Computed values

At the r2SCAN meta-GGA level, the (101) surface of Sr4AuGa in P4/mmm (11.1 Å film) (remark: doubtful: it includes the strain energy of another functional's geometry) shows a surface energy of 0.71 J/m².
At the r2SCAN+rVV10 level, a (110)-oriented surface of Sn4RhLa2 in Amm2 (8.1 Å slab) shows a surface energy of 1.16 J/m².
At the SevenNet-l3i5 (machine-learned potential) level, a (010)-oriented surface of HfCu2S3 in P2_1/m (3.6 Å slab) shows a surface energy of 0.25 J/m².
At the DFT (PBEsol) level, the (001) surface of TaRh2 in Cmcm (9.7 Å film) shows a surface energy of 2.83 J/m².
At the r2SCAN+SOC level, a (11-20)-oriented surface of WNbTa2C3 in R3m (4.6 Å slab) (remark: doubtful: it includes the strain energy of another functional's geometry) shows a surface energy of 3.17 J/m².
At the HSE12 level, a (001)-oriented surface of ZrSrO3 in C2/c (11.1 Å slab) (remark: doubtful: it includes the strain energy of another functional's geometry) shows a surface energy of 1.02 J/m².
At the DFT (PBEsol) level, a (101)-oriented surface of Nb4TaGe3 in I4/mcm (9.1 Å slab) shows a surface energy of 2.11 J/m².
At the DFT-LDA level, a (001)-oriented surface of HfB12 in Fm-3m (3.7 Å slab) shows a surface energy of 4.08 J/m².